* NbVN3 (Cmcm): DFT (r2SCAN) E_f -1.02 eV per atom
* titanium monocarbide (TiC) (P6_3/mmc): DFT (r2SCAN) E_f -0.83 eV per atom; vs measured: TiC (B1, Fm-3m): formation enthalpy = -179.6 kJ/mol, or -0.9307 eV/atom (298 K)
* Sr4ScIrSb2O12 (R-3): DFT (r2SCAN) E_f -2.51 eV per atom
* Al2Si2B2O5N2(PO4)(OH) (P1): DFT (r2SCAN) E_f -2.52 eV per atom
* Ba2OsO6 (Fm-3m): DFT-PBEsol E_f -1.98 eV per atom
* Re5Al8 (I4/mmm): DFT (r2SCAN) E_f -0.21 eV per atom
* Pt5Cu3Zn (P-3m1): DFT (r2SCAN) E_f -0.25 eV per atom
* TiW10Mo3S (P4/nmm): DFT (r2SCAN) E_f -0.19 eV per atom
* MgScHfN3 (P3_112): DFT (r2SCAN) E_f -1.84 eV per atom
* K2Zn(N3)N (Pbam): r2SCAN+rVV10 E_f -0.14 eV per atom
* Mg2Mo3O8 (P63mc): r2SCAN+rVV10 E_f -2.47 eV per atom
* MgTiN2 (Pmma), ISPIN = 1: DFT (r2SCAN) E_f -1.52 eV per atom